Simulation summary

beta-Si3N4, P substitutional on N (P_N), Wyckoff 6h N site, charge state -2, off-centre P by HSE06 (partly with r2SCAN force constants) + T-matrix (remark: not checked against measurements; the defect's scattering is probably a little low; a charged defect's resonance can depend on the cell's size; this method makes the pure crystal's conductivity far too high) → lowest phonon scattering resonance frequency (sharp or broad) from phase-shift analysis 4.6 THz
4H-SiC (space group P63mc), interstitial As, 4H polytype, charge +5 by r2SCAN + T-matrix (remark: not checked against measurements; the defect's scattering is probably a little low; a charged defect's resonance can depend on the cell's size) → lowest phonon scattering resonance frequency (sharp or broad) from phase-shift analysis 6.7 THz
m-HfO2, Si substitutional on Hf (Si_Hf), neutral, Si relaxed off-center by HSE06 (partly with r2SCAN force constants) + T-matrix (remark: not checked against measurements; the host's anharmonic force constants fit less well than usual) → lowest phonon scattering resonance frequency (sharp or broad) from phase-shift analysis 4.4 THz
wurtzite AlN (space group P63mc), Sr substitutional on Al (Sr_Al), net charge -1 e by HSE06 (partly with r2SCAN force constants) + T-matrix (remark: not checked against measurements; the defect's scattering is probably a little low; a charged defect's resonance can depend on the cell's size) → lowest phonon scattering resonance frequency (sharp or broad) from phase-shift analysis 3.2 THz
α-Ga2O3 (space group R-3c), P on O's site, charge +5, P relaxed off the site, like an interstitial beside a vacancy by PBEsol (partly with r2SCAN force constants) + T-matrix (remark: not checked against measurements; the defect's scattering is probably a little low; a charged defect's resonance can depend on the cell's size) → lowest phonon scattering resonance frequency (sharp or broad) from phase-shift analysis 2.3 THz
C (space group Fd-3m), Ni at a substitutional site (Ni_C), net charge +2 e by HSE06 (partly with r2SCAN force constants) + T-matrix (remark: not checked against measurements; from a small supercell, whose images affect the defect strongly) → lowest phonon scattering resonance frequency (sharp or broad) from phase-shift analysis 6.9 THz
alpha-Al2O3 (space group R-3c), interstitial H, charge -1 by PBEsol (partly with r2SCAN force constants) + T-matrix (remark: not checked against measurements; the defect's scattering is probably a little low; a charged defect's resonance can depend on the cell's size) → lowest phonon scattering resonance frequency (sharp or broad) from phase-shift analysis 7.0 THz
wurtzite InN, Si substitutional on In (Si_In), net charge +1 e by HSE06 (partly with r2SCAN force constants) + T-matrix (remark: not checked against measurements; the defect's scattering is probably a little low; a charged defect's resonance can depend on the cell's size) → lowest phonon scattering resonance frequency (sharp or broad) from phase-shift analysis 4.9 THz
ZnInGaO4 (space group R3m), Sr substitutional on Ga (Sr_Ga), ordered structure, -1 charge state by HSE06 (partly with r2SCAN force constants) + T-matrix (remark: not checked against measurements; the defect's scattering is probably a little low; a charged defect's resonance can depend on the cell's size; the real, disordered material conducts heat much less well) → lowest phonon scattering resonance frequency (sharp or broad) from phase-shift analysis 2.1 THz
zinc-blende GaAs (space group F-43m), C on Ga's site, charge +1 by PBEsol (partly with r2SCAN force constants) + T-matrix (remark: not checked against measurements; the defect's scattering is probably a little low; a charged defect's resonance can depend on the cell's size) → lowest phonon scattering resonance frequency (sharp or broad) from phase-shift analysis 3.5 THz
bixbyite In2O3 (space group Ia-3), Sn substitutional on In (Sn_In), In(S6) site, q = +1 by r2SCAN + T-matrix (remark: not checked against measurements; the defect's scattering is probably a little low; a charged defect's resonance can depend on the cell's size) → lowest phonon scattering resonance frequency (sharp or broad) from phase-shift analysis 3.7 THz
zinc-blende InP (space group F-43m), interstitial C, charge +2 by PBEsol (partly with r2SCAN force constants) + T-matrix (remark: not checked against measurements; the defect's scattering is probably a little low; a charged defect's resonance can depend on the cell's size; from a small supercell, whose images affect the defect strongly) → lowest phonon scattering resonance frequency (sharp or broad) from phase-shift analysis 1.1 THz